Crystal & Symmetry & Theory & Average unscreened plasma frequency [eV] \\
\hline
Sc2ReC2 & C2/m & r²SCAN+rVV10, from the Fermi surface & 2.47 \\